Within transition-state theory on r2SCAN+rVV10, the reaction O-H* + TiI4 → O-TiI3* + HI at a full inhibitor layer of (dimethylamino)trimethylsilane (bound by SiMe3(NMe2) + H* → SiC3H9* + C2H7N; 2.8 per nm²) on amorphous SiO₂ surface bearing 4.1 OH groups per nm² (lateral cell area 1.45 nm², under 10 Pa of gas) (remark: not checked against measurements; one patch of a glass that a learned potential made; the slab has a lower form; with estimated vibrations) is found to have an Arrhenius activation energy of the reaction from the adsorbed state at 400 °C of 2.31 eV, a log10 of the attempt frequency for reaction from the adsorbed state in s⁻¹ at 400 °C of 11.7, a log10 of the rate constant from the adsorbed state in s⁻¹ at 400 °C of -5.7, a log10 of the rate constant of the reverse reaction in s⁻¹ at 400 °C of 7.4 and a lg of the reactive collision probability at the surface at 400 °C of -20.6. The reaction Ru(chd)(CO)3 → Ru(chd)(CO)2* + CO* (Ru(chd)(CO)3 = tricarbonyl(1,3-cyclohexadiene)ruthenium) at a full inhibitor layer of pyridine (bound by pyridine → C5H4N* + ½ H2; 4.7 per nm²), less one molecule per cell, on clean (111) surface of copper (lateral cell area 1.48 nm², under 10 Pa of gas) was studied in transition-state theory on rev-vdW-DF2//r2SCAN+rVV10 (remark: not checked against measurements; an unconfirmed saddle; the inhibitors move aside, over an unknown barrier; with estimated vibrations), where its Arrhenius activation energy of the reaction from the adsorbed state at 250 °C equals 1.80 eV, its log10 of the rate constant from the adsorbed state in s⁻¹ at 250 °C equals -4.9, its log10 of the rate constant of the reverse reaction in s⁻¹ at 250 °C equals 12.2 and its base-10 logarithm of the per-site forward rate in s⁻¹ at 250 °C, assuming no reverse reaction equals -14.4. The reaction C8H17S* + H2O → OctSH + OH* at a full inhibitor layer of 1-octanethiol (bound by OctSH + OH* → C8H17S* + H2O; 4.2 per nm²) on amorphous HfO₂ surface bearing 6.7 OH groups per nm² (simulation cell cross-section 1.19 nm²) was studied in rev-vdW-DF2//r2SCAN+rVV10 (remark: r2SCAN+rVV10 missed its lab check on layers' densities and losses; one patch of a glass that a learned potential made), where its energy barrier with respect to the adsorbed state equals 0.82 eV, its transition-state energy referenced to the reactants at infinite separation equals -0.15 eV, its reaction energy with the products still adsorbed, referenced to the separated reactants equals -1.27 eV, its overall reaction energy, separated reactants to separated products equals 0.32 eV and its desorption energy E_des of the gas-phase product equals 1.59 eV. Bis(ethylcyclopentadienyl)ruthenium adsorbed on a full inhibitor layer of 1,2-ethanedithiol (bound by ethanedithiol → C2H5S2* + ½ H2; 3.4 per nm²), less one molecule per cell, on bare TiN(100) surface (simulation cell cross-section 1.78 nm²) was studied in r2SCAN+rVV10 (remark: not checked against measurements; the reference layer relaxed to a lower form), where its molecular adsorption energy (negative if bound) equals -1.25 eV. The reaction Ru(tmm)(CO)3 → C7H5O3Ru* + H* (by C-H scission; Ru(tmm)(CO)3 = tricarbonyl(trimethylenemethane)ruthenium) at a full inhibitor layer of benzenethiol (bound by PhSH → C6H5S* + ½ H2; 1.9 per nm²) on clean (0001) surface of ruthenium (simulation cell cross-section 1.57 nm²) was studied in r2SCAN+rVV10 (remark: not checked against measurements; the inhibitors move aside, over an unknown barrier), where its reaction energy with the products still adsorbed, referenced to the separated reactants equals -0.35 eV. The reaction [C6H5N]H* + SiH3(NSi2H6) → [C6H5N]SiH3* + disilazane at a full inhibitor layer of aniline (bound by aniline → C6H6N* + ½ H2; 2.7 per nm²) on clean (110) surface of tungsten (simulation cell cross-section 1.48 nm²) was studied in optB88-vdW//r2SCAN+rVV10 (remark: not checked against measurements; from a constrained structure, not a true saddle), where its transition-state energy referenced to the reactants at infinite separation equals -0.11 eV and its energy barrier with respect to the adsorbed state equals 0.67 eV.